| formula | space group | theory | remark | maximum zone-center phonon frequency (no LO-TO splitting) [cm-1] |
|---|---|---|---|---|
| wollastonite (monocalcium silicate) | P-1 | r2SCANh | without LO-TO splitting | 1083 |